{"compound": "SnPb5S5Te", "space_group": "#156", "system": "biaxially strained by -2% in the (11-20) plane", "method": "r2SCAN+rVV10", "lattice parameter along the a axis [Å]": 4.088, "cell parameter along the c axis [Å]": 22.40, "ρ_calc [g/cm³]": 7.251, "mean nearest-neighbour distance [Å]": 2.867, "minimum distance from S to its nearest neighbors [Å]": 2.836, "longest S–neighbour distance in the first coordination sphere [Å]": 3.188}
{"compound": "LuZr3In2", "space_group": "P-3m1", "method": "HSEsol", "lowest optical phonon frequency at Γ (imaginary shown as negative) [cm-1]": 73.91}
{"compound": "In2Pd4Mg3", "space_group": "#164", "method": "DFT (PBEsol)", "remark": "without LO-TO splitting", "top zone-centre optical mode [cm-1]": 283}
{"compound": "ZnCd2Se2Te", "space_group": "#44", "method": "DFT (PBEsol)", "atomic volume [Å3/atom]": 28}
{"compound": "CdAl2S4", "space_group": "I4/m", "method": "PET-OMat-S (machine-learned potential)", "E_form [eV atom⁻¹]": -0.9}
{"compound": "ZnAuZr", "space_group": "#194", "method": "DFT (PBEsol)", "E_form [eV atom⁻¹]": -0.5}
{"compound": "RaAuSeF", "space_group": "P4/nmm", "system": "-1.5% biaxial strain in the (110) plane", "method": "DFT (PBEsol)", "atomic volume [Å3/atom]": 22}
{"compound": "B19 AuTi martensite", "system": "biaxially strained by -2% in the (100) plane", "method": "DFT (PBEsol)", "remark": "without LO-TO splitting", "top zone-centre optical mode [cm-1]": 252}
{"compound": "YSmO2Br2", "space_group": "#74", "method": "r2SCAN+D3(BJ)", "atomic volume [Å3/atom]": 20}
{"compound": "WMoGe4", "space_group": "Cmmm", "method": "LAK", "E_form [eV atom⁻¹]": 0.1}
{"compound": "PtMo2HfS8", "space_group": "#12", "method": "DFT (PBEsol)", "N(E) within ~0.4 eV of EF [states/eV per atom]": 0.504, "Voigt–Reuss–Hill shear modulus [GPa]": 27.11, "isotropic Young's modulus in the Voigt–Reuss–Hill (VRH) scheme [GPa]": 68.56, "Poisson's ratio (Voigt–Reuss–Hill average)": 0.265, "longitudinal wave velocity of the polycrystalline aggregate [km s⁻¹]": 3.781, "isotropic aggregate VS [km s⁻¹]": 2.140}
{"compound": "Al2SSe2", "space_group": "Cc", "method": "HSE06 hybrid DFT", "calculated bandgap [eV]": 3.7}